With rev-vdW-DF2, we obtain for an adlayer of MoCp on Si-terminated Mo3Si(110) (1.35 nm² of surface per periodic cell) (remark: at best metastable in rev-vdW-DF2; a forced packing, past saturation) a work function (5.9 per nm²) of 3.27 eV and a mean Bader charge per adsorbate (5.9 per nm²) of -0.26 e.
Calculations on an isolated [111] nanowire with a diameter of 0.56 nm, made of Co [Fm-3m] (14 atoms/cell) with r2SCAN on rescaled PBEsol geometries (remark: this method missed its lab check on elements' work functions) yield a work function of 4.15 eV.
Calculations on free-standing graphene with a six-atom hole (one ring) whose 6 rim atoms each carry one F (in a periodic sheet of 72 atoms) with r2SCAN+rVV10 yield a work function of 4.32 eV.
Calculations on an isolated [2-1-10] nanowire with a diameter of 1.54 nm, made of WC [P-6m2] (52 atoms per unit cell, composition W₂₆C₂₆) with r2SCAN meta-GGA (remark: this method missed its lab check on elements' work functions; magnetic here, unlike the bulk, perhaps spuriously) yield a work function of 4.74 eV.